With HSE06 ΔSCF on r2SCAN+rVV10 geometries, we obtain for a surface Hf atom (bonded to 6 O, and to N of the adsorbate; 0.8 Å below the adsorbate-free surface's top heavy atom; one of 2 alike) beside intact adsorbed SiH2(NHtBu)2 on bare (-111) surface of monoclinic HfO2 (surface concentration Γ = 0.76 nm⁻²) (remark: its lab check passed, but had no case like this; at best metastable, as a reacted form is lower; less sure for a transition metal in a compound) an EB(Hf 4f7/2) − EB(substrate Hf 4f7/2) of -0.02 eV.